At the r2SCAN+rVV10 level, tetragonal Sn(110) grown on orthorhombic TaB(010), lattice match 3 shows a work of separation of 3.34 J m-2, a shortest nearest-neighbor distance across the interface of 2.79 angstrom and an interfacial contact potential of 0.107 eV. According to r2SCAN+rVV10, 2L-CrCu₂Se₄ (remark: this method failed a lab check: work of separation) has a work of separation of 0.355 J m-2. At the r2SCAN+rVV10 with HSE06 band edges level, a tetragonal NdOCl(001)/cubic MgSe₂(100) junction (remark: 4f levels left out) shows a valence-band edge of NdOCl above that of MgSe₂ of -2.07 eV and a conduction-band edge of NdOCl above that of MgSe₂ of 1.21 eV. At the r2SCAN+rVV10 level, hexagonal Cr₂AlC(0001) grown on hexagonal Zr(0001) shows a work of separation of 4.68 J m-2, a shortest nearest-neighbor distance across the interface of 2.58 angstrom and an interfacial contact potential of 0.358 eV. According to r2SCAN+rVV10, monoclinic Ga₂O₃(100) grown on cubic CdS(100) has a work of separation of 0.545 J m-2, a shortest nearest-neighbor distance across the interface of 2.35 angstrom and an interfacial dipole shift of 0.0990 eV. According to r2SCAN+rVV10, tetragonal Sn(100) grown on tetragonal AlInAs₂(100) [zincblende (110)] has a shortest nearest-neighbor distance across the interface of 2.74 angstrom and an interfacial dipole shift of -0.707 eV. At the r2SCAN+rVV10 with HSE06 band edges level, the In(101)/KBr(001) interface shows an electron barrier height of 2.31 eV. According to DFT-r2SCAN, MoNi on amorphous ZrO2 (remark: a learned potential made the glass) has a work function Φ of the detached electrode of 4.28 eV and a work of separation W_sep without relaxation of 2.53 J m-2. At the r2SCAN+rVV10 level, rhombohedral B(101̄1) grown on monoclinic Y₂Si₂O₇(010) shows a work of separation of 2.42 J m-2, a shortest nearest-neighbor distance across the interface of 1.44 angstrom and an interfacial dipole shift of 2.91 eV. At the r2SCAN+rVV10 level, tetragonal BiOBr(001) grown on cubic ZnS(110) shows a work of separation of 0.185 J m-2, a shortest nearest-neighbor distance across the interface of 3.47 angstrom and an interfacial dipole shift of 0.0292 eV. At the r2SCAN+rVV10 with HSE06 band edges level, orthorhombic Pd₃Te₂(010) on tetragonal CdZnTe₂(001) [zincblende (100)] (remark: this method failed a lab check: a barrier's change between two metals on one substrate) shows an electron barrier height of 0.927 eV and a hole barrier height of 0.602 eV. At the r2SCAN with HSE06 band edges level, InAs(110) with a Sc₃Si₅ overlayer (remark: this method failed a lab check: a barrier's change between two contacts on one III–V crystal; this method failed a lab check: a barrier's change between two nitrides or other such compounds on Si or Ge) shows an electron barrier height of -0.409 eV and a hole barrier height of 0.658 eV. According to r2SCAN+rVV10 with HSE06 band edges, P4/nmm PrOBr(001) on Fd-3m Ge(100) (remark: 4f levels left out) has a valence-band edge of PrOBr above that of Ge of -2.36 eV and a conduction-band edge of PrOBr above that of Ge of 2.35 eV. At the DFT-r2SCAN level, the (110) surface of AlOF [Pnma] shows a surface energy γ of 1.28 J m-2. At the r2SCAN+rVV10 with HSE06 band edges level, P-421m BaSe3(100) on Fm-3m BaF2(111) shows a valence-band edge of BaSe₃ above that of BaF₂ of 3.96 eV and a conduction-band edge of BaSe₃ above that of BaF₂ of -3.02 eV. According to r2SCAN+rVV10, orthorhombic Sr₂Ge(100) grown on cubic KBr(110) has a work of separation of 0.484 J m-2, a shortest nearest-neighbor distance across the interface of 3.06 angstrom and an interfacial dipole shift of 0.260 eV. According to r2SCAN+rVV10 with HSE06 band edges, a hexagonal ZnS(0001)A/tetragonal TeO₂(110) junction has a valence-band edge of ZnS above that of TeO₂ of -0.395 eV and a conduction-band edge of ZnS above that of TeO₂ of -1.08 eV. According to r2SCAN+rVV10, hexagonal MoSe₂(0001) grown on orthorhombic Mg₂SiO₄(100) has a work of separation of 0.462 J m-2, a shortest nearest-neighbor distance across the interface of 2.69 angstrom and an interfacial dipole shift of -0.0164 eV. At the r2SCAN+rVV10 with HSE06 band edges level, Pmc21 ScAlN2(010) [wurtzite (10-10)] on Fd-3m Ge(110), fit 2 shows a valence-band edge of ScAlN₂ above that of Ge of -1.91 eV and a conduction-band edge of ScAlN₂ above that of Ge of 1.63 eV. At the DFT-r2SCAN level, CdZnTe₂(001) with an In overlayer shows an interfacial energy of 0.137 J m-2. According to r2SCAN+D4, skippenite (Bi₂TeSe₂) has an incompressibility of 31 GPa. At the r2SCAN+rVV10 with HSE06 band edges level, Pnma Sb2Se3(100) on Fd-3m Ge(110) shows a valence-band edge of Sb₂Se₃ above that of Ge of -1.15 eV and a conduction-band edge of Sb₂Se₃ above that of Ge of -0.482 eV. At the r2SCAN+rVV10 level, triclinic Bi₄O₇(100) grown on rhombohedral GeTe(112̄0) shows a work of separation of 1.59 J m-2, a shortest nearest-neighbor distance across the interface of 1.74 angstrom and an interfacial dipole shift of 0.967 eV. According to DFT-r2SCAN, rhombohedral Zn₄SeS₃ [R3m, No. 160] has an elastic shear modulus of 34 GPa and a modulus of elasticity of 89 GPa.